Calculated properties

formula  symmetry  functional  remark  result
CaGe(1 0 1) slab  Pnma  r²SCAN  -  dissociative adsorption barrier of gas-phase NH3 (r2SCAN) 0.00 eV; NH3 dissociation barrier relative to the adsorbed molecule at the r2SCAN level 0.58 eV; TS energy for NH3 bond scission calculated with the r2SCAN meta-GGA -0.27 eV; r2SCAN E_ads(NH3, molecular) -0.84 eV; adsorption energy ΔE_ads of NH3 dissociated into neighboring fragments, calculated with r2SCAN -1.58 eV
ZrCuGe2(1 1 2) slab  P4/nmm  r²SCAN  on (112), with the saddle 0.33 eV below the gas  dissociative adsorption barrier of gas-phase NH3 (r2SCAN) 0.00 eV
PrNi2Si2(1 0 3) slab  I4/mmm  r²SCAN  on (103), nearest to Pr and Si  dissociative adsorption barrier of gas-phase NH3 (r2SCAN) 0.33 eV; NH3 dissociation barrier relative to the adsorbed molecule at the r2SCAN level 1.18 eV; TS energy for NH3 bond scission calculated with the r2SCAN meta-GGA 0.33 eV; adsorption energy ΔE_ads of NH3 dissociated into neighboring fragments, calculated with r2SCAN -0.53 eV
Tm3Cu4Ga4(1 2 1) slab  Immm  r²SCAN  on (121), with the saddle 0.14 eV below the gas  dissociative adsorption barrier of gas-phase NH3 (r2SCAN) 0.00 eV